Computed values

With PBEsol, we obtain for hexagonal MgSc$_4$C$_2$S in P$\bar{6}$m2, hexagonal a volume per atom of 17 Å^3/atom.